Relaxed structures from a DFT study of the reaction Ti(N(CH3)2)2Cl2* → Ti(N(CH3)2)Cl2* + N(CH3)2* on Al-terminated Al3Ti(110) precovered with 7.1 CH3 per nm²

They can include metastable forms and reference structures, such as a clean host or a free molecule. Learned potentials proposed many of the starting structures, and made any amorphous part.

A slab (Al66C10H30Ti18), relaxed in rev-vdW-DF2 with the first 48 atoms held:
124
Lattice="10.842 0 0 -2.7105 12.9145 0 0 0 30" pbc="T T F"
Al 1.355 2.152 6
Al 4.066 2.152 6
Al 6.776 2.152 6
Al 9.487 2.152 6
Al -1.355 6.457 6
Al 1.355 6.457 6
Al 4.066 6.457 6
Al 6.776 6.457 6
Al -1.355 10.762 6
Al 1.355 10.762 6
Al 4.066 10.762 6
Al 6.776 10.762 6
Al 0 0 7.355
Ti 2.711 0 7.355
Al 5.421 0 7.355
Ti 8.132 0 7.355
Ti 0 4.305 7.355
Al 2.71 4.305 7.355
Ti 5.421 4.305 7.355
Al 8.132 4.305 7.355
Al 0 8.61 7.355
Ti 2.711 8.61 7.355
Al 5.421 8.61 7.355
Ti 8.131 8.61 7.355
Al 1.355 2.152 8.71
Al 4.066 2.152 8.71
Al 6.776 2.152 8.71
Al 9.487 2.152 8.71
Al -1.355 6.457 8.71
Al 1.355 6.457 8.71
Al 4.066 6.457 8.71
Al 6.776 6.457 8.71
Al -1.355 10.762 8.71
Al 1.355 10.762 8.71
Al 4.066 10.762 8.71
Al 6.776 10.762 8.71
Ti 0 0 10.066
Al 2.711 0 10.066
Ti 5.421 0 10.066
Al 8.132 0 10.066
Al 0 4.305 10.066
Ti 2.71 4.305 10.066
Al 5.421 4.305 10.066
Ti 8.132 4.305 10.066
Ti 0 8.61 10.066
Al 2.711 8.61 10.066
Ti 5.421 8.61 10.066
Al 8.131 8.61 10.066
Al 4.082 10.745 11.336
Al 1.371 10.762 11.335
Al 6.758 2.132 11.443
Al 1.359 2.155 11.436
Al 4.072 2.188 11.369
Al 9.478 2.158 11.42
Al 1.341 6.472 11.432
Al 4.072 6.472 11.436
Al 9.464 6.483 11.362
Al 6.787 6.427 11.479
Al 6.794 10.733 11.457
Al -1.35 10.752 11.46
Ti 2.764 0.015 12.704
Ti -0.046 4.31 12.718
Ti 2.717 8.643 12.712
Ti 5.442 12.86 12.702
Al 5.458 0.019 12.84
Ti 5.352 4.253 12.818
Ti 8.178 8.579 12.848
Al 8.066 4.209 12.935
Al 2.635 4.359 12.859
Al 5.468 8.599 12.943
Al 0.05 8.675 12.852
Al -2.694 12.903 12.97
Al 1.42 10.784 13.947
Al 4.052 2.044 13.997
Al 9.463 6.346 13.965
Al 4.061 10.782 13.953
Al 6.848 1.897 14.223
Al 9.512 2.166 14.201
Al 4.008 6.606 14.181
Al 1.382 2.045 14.255
Al 1.307 6.307 14.26
Al 6.705 6.28 14.251
Al 6.748 10.777 14.296
Al -1.262 10.92 14.261
H 5.087 4.356 15.029
H 8.458 8.678 15.073
C 4.417 3.509 15.342
C -1.629 7.872 15.289
H -0.688 8.367 15.554
H 3.477 3.969 15.673
C 6.541 1.238 16.11
C 9.351 2.719 16.142
C 4.122 7.229 16.104
H 5.57 0.722 16.201
H 4.927 3.062 16.207
C 6.992 5.903 16.216
H 8.816 7.381 16.189
H 5.02 7.85 16.238
H 7.331 0.496 16.307
C 1.618 1.993 16.259
H 8.404 3.244 16.324
C 1.078 6.194 16.261
H 3.245 7.863 16.302
C 6.508 10.683 16.299
C -0.961 10.978 16.256
H -0.669 3.404 16.391
H 7.959 5.41 16.402
H 2.591 1.558 16.537
H 0.137 5.684 16.519
H 0.037 10.594 16.528
H 6.206 5.222 16.571
H 5.444 10.629 16.581
H -0.996 12.035 16.565
H 0.832 1.36 16.699
H 1.541 2.991 16.717
H 1.904 5.614 16.701
H 1.075 7.185 16.738
H 7.012 9.806 16.735
H 9.399 1.852 16.82
H 4.143 6.415 16.843
H 6.943 6.81 16.837
H -1.703 10.415 16.839
H 6.927 11.589 16.766
H 6.604 2.013 16.888
